DFT results

We ran PBE+D3 on a sheet of Janus SnSSe (space group P3m1) (4 layers) and found that its hole mass (harmonic mean over directions) is 0.406 m_e.
When a (010)-oriented film of WMo2 (about 9 Å thick ({110} on the underlying cubic axes), with Ta for the outermost Mo) is calculated with DFT (PBEsol), the density of states within about 0.2 eV of the Fermi level is 0.667 states/eV per atom.
When a two-dimensional (2D) nanosheet of InGaSeTe is calculated with PET-OMAD-S (machine-learned potential), the mean in-plane Young's modulus of the sheet is 44.33 N/m.
When rhombohedral TiNiSi4 (space group No. 166) is calculated with PET-OMat-S (machine-learned potential), the shear modulus (Hill average) is 63.91 GPa, the Young's modulus (Hill average) is 163.1 GPa, the elastic constant C11 is 188.5 GPa, the elastic constant C12 is 94.86 GPa, the elastic constant C13 is 72.71 GPa and the elastic constant C33 is 235.9 GPa.